PBEsol predicts that Pd2RuPtGe4 [Pm] has a formation energy of -0.47 eV per atom.
SevenNet-0 (machine-learned potential) gives rutile SnO2 a formation energy of -1.69 eV per atom. In experiments on SnO2 (P42/mnm), the formation enthalpy is -580.7 kJ/mol (tetragonal, 298 K).
MACE-MPA-0 (machine-learned potential) predicts that Cd4ZnS3Te2 [I4mm] has a formation energy of -0.36 eV per atom.
RPBE gives Co2Cu [P4/mmm] a formation energy of 0.74 eV per atom.
MACE-MPA-0 (machine-learned potential) predicts that CdSiCO [P3m1] has a formation energy of 0.05 eV per atom.
PBEsol predicts that CsRbSnF6 [P-3m1] (ordered P-3m1 structure with 100% unlike-atom pairs) has a formation energy of -2.77 eV per atom.
PBE+D3(BJ) predicts that WTiS3Se [P3m1] has a formation energy of -1.02 eV per atom.
PET-OMat-S (machine-learned potential) gives Ga2AlPSb2 [P3m1] a formation energy of -0.18 eV per atom.
PBEsol gives InGaSb2 [P3m1] a formation energy of -0.07 eV per atom.
PBEsol gives W2ZrC3 [P-3m1] a formation energy of -0.24 eV per atom.
PBEsol+D3 predicts that Rb2AuAlF6 [Fm-3m] has a formation energy of -2.72 eV per atom.
LDA gives PbTiO2Te [Pmm2] (remark: doubtful: it includes the strain energy of another functional's geometry) a formation energy of -1.61 eV per atom.
r2SCAN+D3(BJ) predicts that LiSb2 [Cmcm] (remark: doubtful: it includes the strain energy of another functional's geometry) has a formation energy of -0.22 eV per atom.
PET-OMat-S (machine-learned potential) gives Ga4AsSb2P [Pm] a formation energy of -0.20 eV per atom.
PBE+D3(BJ) gives Sn3MgO4 [Amm2] a formation energy of -1.60 eV per atom.
PBE gives Sc6Fe2Sn [Immm] a formation energy of -0.30 eV per atom.
PBE+D3(BJ) gives ScB7P8 [Imm2] a formation energy of 0.27 eV per atom.
PBE+D3(BJ) predicts that InGaBiF [P6_3mc] has a formation energy of -0.55 eV per atom.
MACE-MPA-0 (machine-learned potential) predicts that KIn2CP [P4mm] has a formation energy of 0.39 eV per atom.
PBEsol predicts that Be4TeO7 [F-43m] has a formation energy of -2.27 eV per atom.
PBE gives KLi2AuO2 [P1] a formation energy of -1.22 eV per atom.
PBEsol gives perovskite TiFeO3 a formation energy of -2.20 eV per atom. As measured, TiFeO3 (ilmenite, R-3) has a formation enthalpy of -1233.3 kJ/mol (298 K).
PBEsol gives Cr2NF2Cl [Pmmm] a formation energy of -1.40 eV per atom.
PBE gives KScNb2O6 [Amm2] a formation energy of -2.57 eV per atom.